DFT (r2SCAN) predicts that O_C at the Si-core Lomer edge dislocation in cubic carborundum (SiC) (F-43m, cubic) (Burgers vector 1/2⟨110⟩, line along ⟨110⟩, glide plane (001), core structure: 5/7 ring, one defect per 12.3 Å of line) (remark: this method missed its lab check in Si; the crystal between the cell's cores is strongly sheared) has a dislocation binding energy for a Fermi level 0.34 eV above the valence band maximum, positive if attractive of 1.48 eV and a dislocation binding energy for a Fermi level 1.66 eV above the valence band maximum, positive if attractive of 1.99 eV.

DFT (r2SCAN) gives substitutional S on the Si site at the 90° Shockley partial dislocation in cubic elemental silicon (Si) (Fd-3m, cubic) (Burgers vector 1/6⟨112⟩, line along ⟨110⟩, glide plane (111), core structure: glide set, with the double-period reconstruction, one defect per 15.4 Å of line) (remark: this method missed its lab check) a defect–dislocation interaction energy at E_F = E_g/2 above the VBM, attraction counted as positive, charge 0 at the core and +1 in bulk of 1.28 eV and a dislocation binding energy of the defect with charge 0, positive if attractive of 1.48 eV.